DFT results

Within hybrid DFT (HSE06), tetragonal Sr<sub>5</sub>Cu<sub>2</sub>O<sub>8</sub> (I4/mmm) is found to have a theoretical maximum bandgap in the neighbourhood of the Fermi energy of 2.082 eV and a theoretical energy of the lowest unoccupied state relative to the highest occupied state of 2.082 eV. Within DFT (r2SCAN), a (100)-oriented monoclinic CaAlSiN<sub>3</sub> surface (P2<sub>1</sub>) (4.9 Å film) is found to have an ionisation energy of 3.43 eV. Co incorporated on the Cu sublattice (CoCu) in tetragonal WPd<sub>3</sub>Cu<sub>2</sub> (P4/mmm) (1 in 8) was studied in DFT-PBEsol, where its mean density of states in a window of roughly ±0.4 eV centred on E<sub>F</sub> equals 0.719 states/eV per atom, its spin polarization near the Fermi level equals -19.22 %, its total spin moment m<sub>s</sub> of the cell equals 2.754 Bohr magnetons and its max. atomic spin moment m<sub>s</sub> equals 2.045 Bohr magnetons. Within hybrid DFT (HSE06), tetragonal Ca<sub>6</sub>MgGa (I4/mmm) is found to have a mean density of states in a window of roughly ±0.4 eV centred on E<sub>F</sub> of 0.634 states/eV per atom.